Calculated properties

r²SCAN predicts that Pb4Bi (R-3m) has a cell volume per atom of 31.4 A^3/atom.